{"formula": "triclinic V9Se8 (vanadium selenide)", "sg": "P1", "case": "substitutional Bi on the Se site (site 2 of 8), 1 out of 16", "xc": "DFT-PBEsol", "substitution energy [eV]": 2.33}
{"formula": "hexagonal Sb2Te", "case": "substitutional S on the Te site (3-fold site), 1 out of 12", "xc": "DFT (LDA)", "remark": "doubtful", "density of states within about 0.4 eV of the Fermi level [states/eV per atom]": 0.166}